InGaZnO<sub>4</sub> quenched into the amorphous state at 270 K ps⁻¹, O atom (bonded to 1 In and 2 Ga; 2.92 Å from the defect) at interstitial H (charge -1; as H on metal; nearest metals Ga at 1.7 Å, In at 2.3 Å, Ga at 2.5 Å, Ga at 2.6 Å and Zn at 3.1 Å) / r2SCAN meta-GGA (remark: not checked against measurements; a learned potential made the glass; usually not the lowest form at this charge; without the cell's charged background, about 0.2 eV higher per unit of positive charge; with the core hole its sign may differ) / initial-state ΔBE(O 1s) vs. the O mean in the defect-free film 0.01 eV / initial-state chemical shift of the O 1s XPS binding energy from the same atom's defect-free value 0.13 eV